Simulation summary

- As1 Ca1 Cu1 (P6̄m2, No. 187): r2SCAN meta-GGA volume 20 Å3/atom
- W3Ru3Cd (P-6m2): r2SCAN meta-GGA (remark: the magnetic order is undecided) maximum on-site magnetic moment 0.21 μ_B, net magnetization 0.05 T, magnitude of the spin polarization at the Fermi level 13 %, energy advantage of parallel spin alignment over the best alternative arrangement 1 meV per magnetic atom